At the r²SCAN+rVV10 level, the reaction Si-CH3 + HBr → Si-Br + CH4 of one molecule with one Si-CH3 bond in organosilicate glass (SiCOH) with one methyl group to three Si (modelled as Si30C10O55H30) (at one 1.83 Å bond picked as typical, with the attacked Si bonded to 3 O and 1 C, and the leaving C to 3 H and 1 Si at angles of 110°, 111° and 111° to the bond, before the molecule comes) (remark: the glass is a bond-switching model) shows a Bader charge of the attacked Si of 3.15 e and a Bader charge of the leaving C of -0.80 e.
At the r²SCAN+rVV10 level, the reaction Si-H + H2S → Si-SH + H2 of one molecule with one Si-H bond in hydrogenated amorphous silicon carbide (SiC:H) with 42% H (modelled as Si40C44H60) (at one 1.48 Å bond picked as typical, with the attacked Si bonded to 1 H, 1 C and 2 Si, and the leaving H to 1 Si, with the molecule beside it, before it reacts) (remark: the glass is a bond-switching model) shows a Bader charge of the attacked Si of 1.01 e, a Bader charge of the leaving H of -0.66 e, a Bader charge of the molecule's S of 0.02 e and a Bader charge of the transferred H of -0.01 e.